DFT results

PET-MAD-S 1.6 (machine-learned potential) gives Sc4InN5 [C2/m] an energy of formation of -1.76 eV/atom.

LDA gives Mo3ReS8 [Pmm2] (remark: doubtful: it includes the strain energy of another functional's geometry) an energy of formation of -0.95 eV/atom.